formula, space group, system, method, remark, E_f [eV]
LaNiBi, F-43m, "neutral nickel self-interstitial (Ni_{i}), 24-atom cell, from the pure elements", SCAN, doubtful: it includes the strain energy of another functional's geometry, 1.81